PBE+D3 run on ordered AlP₀.₅As₀.₅ (P3m1), Hg incorporated on the Al sublattice (next to 3 As and 1 P), 1 of 18 replaced (remark: doubtful: it includes the strain energy of another functional's geometry) finished: energy of substitution = 2.1 eV
DFT (LDA) run on Bi₂Te₂Se (R3̄m), ultrathin sheet, 2 layers thick finished: computed E_gap = 0.4 eV [observed: bulk Bi2Te2Se (R-3m): band gap 0.3 eV]